Simulation summary

Formula, Space group, System, Theory, Result
La2CeIr9, "R3m, rhombohedral", -, LDA, energy of mixing from LaIr3 and CeIr3 in the R-3m structure 2.419 meV/atom
Cs2NF, "Imm2, orthorhombic", "(100) facet, t_film = 3.7 Å", PBEsol, surface energy 0.04 J/m²
TiNbGe2Si2, C2, "(100) surface, 8.5 Å film", r2SCAN, work function 4.26 eV
HfSnO4, "Cmmm, orthorhombic", "(100) facet, t_film = 13.4 Å", LDA, theoretical smallest direct gap 1.714 eV